Computed values

YbPdAl (space group Pnma), (001) slab, Yb termination above Pd / DFT (r2SCAN) / E_vac − EF: 3.0 eV
La3RuSi3 (space group C2/m), (001) surface, ending in La over Si / DFT (r2SCAN) / E_vac − EF: 2.4 eV
BaMg2 (space group P63/mmc), (10-11) surface, ending in half a plane of Mg over Mg and Ba / DFT (r2SCAN) / E_vac − EF: 2.5 eV
Nb4Co4Si7 (space group I4/mmm), (110) surface, ending in 2 Si over Si / DFT (r2SCAN) / E_vac − EF: 5.0 eV
NaNbS2 (space group P63/mmc), (10-10) slab, S termination above NaNb / DFT (r2SCAN) / E_vac − EF: 4.4 eV
Th2Au (space group I4/mcm), (110) surface, ending in half a plane of Th over Th / DFT (r2SCAN) / E_vac − EF: 2.9 eV
YMg11Pd (space group C2/m), (021) slab, YMg4 termination above Mg / DFT (r2SCAN) / E_vac − EF: 3.8 eV
Mo5B2P (space group I4/mcm), (110) surface, ending in Mo2P2 over 2 Mo / DFT (r2SCAN) / E_vac − EF: 3.9 eV
pyrite-type MnTe2 (space group Pa-3), (210) surface, ending in Te over Te and Mn / r2SCAN+rVV10 / E_vac − EF: 5.4 eV
Cu2ZnSnSeS3 (space group P1), (11-1) slab, Se termination above CuZn / DFT (r2SCAN) / E_vac − EF: 5.6 eV
Mn5GaSe8 (space group F-43m), (100) slab, half a plane of Ga termination above Mn2Se2 / DFT (r2SCAN) / E_vac − EF: 5.5 eV
Zr6MnSe2 (space group P-62m), (0001) surface, ending in Zr3Se2 over Zr3Mn / DFT (r2SCAN) / E_vac − EF: 3.2 eV
Co5Si (space group Pmmn), (010) surface, ending in 2 Co over 2 Co / DFT (r2SCAN) / E_vac − EF: 4.6 eV
La3Ni4Ge4 (space group Immm), (100) slab, La3Ni4Ge4 termination above La3Ni4Ge4 / DFT (r2SCAN) / E_vac − EF: 3.7 eV
TiNbC2 (space group R-3m), (10-14) slab, TiNbC2 termination above TiNbC2 / DFT (r2SCAN) / E_vac − EF: 3.8 eV
RhP3 (space group Im-3), (110) slab, P termination above 2 P / DFT (r2SCAN) / E_vac − EF: 5.0 eV
NbRhIr2 (space group P4/mmm), (100) surface, ending in RhIr over NbIr / DFT (r2SCAN) / E_vac − EF: 4.7 eV
Mg2VRh5B2 (space group P4/mbm), (110) slab, 2 Rh termination above Mg2Rh2B2 / DFT (r2SCAN) / E_vac − EF: 4.0 eV
Ta2CrB2 (space group P4/mbm), (110) slab, Ta termination above 2 Cr / DFT (r2SCAN) / E_vac − EF: 4.7 eV
MoFe2B4 (space group Immm), (112) slab, B termination above FeB / DFT (r2SCAN) / E_vac − EF: 4.8 eV
BaSrMg2 (space group Fm-3m), (111) surface, ending in Sr over Mg / DFT (r2SCAN) / E_vac − EF: 2.5 eV
Ca4MgAu (space group F-43m), (111) slab, 3 Ca termination above Mg / DFT (r2SCAN) / E_vac − EF: 2.8 eV
Y4Pd3Si (space group Pmm2), (010) surface, ending in Y2PdSi over Y2Pd2 / DFT (r2SCAN) / E_vac − EF: 3.4 eV
CrB-type ScSi, (110) slab, Sc termination above Si / DFT (r2SCAN) / E_vac − EF: 2.3 eV